DFT results

[r²SCAN] NdReOsB2 (F222): energy of formation = -0.35 eV/atom
[r²SCAN] LiYPb (F-43m): energy of formation = -0.47 eV/atom
[r2SCAN+D4] ZnGeP2S6 (R3): energy of formation = -0.33 eV/atom
[r2SCAN+rVV10] ordered BiI0.5Cl0.5 (C2/m): energy of formation = -0.56 eV/atom
[r2SCAN+rVV10] SrCuScTe3 (Cmcm): energy of formation = -1.31 eV/atom
[r2SCAN+rVV10] LiPd4SiI3 (P4/mmm): energy of formation = -0.57 eV/atom
[r2SCAN+rVV10] LuYSb2 (R-3m): energy of formation = -1.31 eV/atom
[r2SCAN+rVV10] KBaBiTe (P21/m): energy of formation = -1.16 eV/atom
[r2SCAN+rVV10] Nb3CP2 (P63/mmc): energy of formation = -1.01 eV/atom
[r2SCAN+rVV10] AgTeO2(NO3) (Pbcn): energy of formation = -0.64 eV/atom
[r2SCAN+rVV10] Sn6Nb5Se16 (C2): energy of formation = -0.77 eV/atom
[r²SCAN] Sr2PdTl (Amm2): energy of formation = -0.51 eV/atom